DFT results

At the DFT-PBEsol level, YCrNi₄ [F4̄3m] shows a magnetic moment per atom of 0.85 Bohr magnetons per atom.
At the DFT-HSE06 level, ordered Mg₀.₈Zn₀.₂S₀.₈Se₀.₂ [R3m] shows a computed minimum vertical band gap of 3.311 eV.
At the DFT-PBEsol level, Pd2CrTe4 [C2/m] (spins parallel) shows a largest local magnetic moment (spin contribution) of 2.590 Bohr magnetons, an average DOS within approximately ±0.4 eV of the Fermi level of 0.606 states/eV per atom and a DOS spin polarization near EF of 6.07 %.
According to DFT-HSE06, ordered Sr₀.₅Ca₀.₅PdGa₂Si [C2] has a volume of 18.9 Å³ per atom.
At the DFT-HSE06 level, UNCl [P4/nmm] (remark: doubtful) shows a computed electronic band gap of 0.68 eV.
According to PET-OMAD-S (machine-learned potential), Al₇P₃As₃Sb [Imm2] (remark: without LO-TO splitting) has a top zone-centre optical mode of 438 cm-1.
According to DFT-PBEsol, MgV₃Fe₈ [R3m] (at the lattice parameters of MgTa₃Fe₈) (remark: doubtful) has a computed electronic band gap of 0.00 eV.
At the rVV10 level, 1T-PtS₂ (strained +6.75% in shear between [112̄0] and [0001]) (remark: doubtful: the gap is so narrow that the bands may be inverted) shows a hole effective mass (harmonic mean over directions) of 0.710 m_0.
According to DFT-PBEsol, L12 Ni3Pt [Pm-3m] has a volume of 11.7 Å³ per atom.
At the DFT-PBEsol level, Ca₃In [Cmcm] shows a computed electronic band gap of 0.00 eV.
According to DFT-PBEsol, Fe4Pt2Au3 [Imm2] has a magnetic moment per atom of 1.33 Bohr magnetons per atom.
According to DFT-r2SCAN, ZnInPTe [R3m] has a volume of 26.9 Å³ per atom.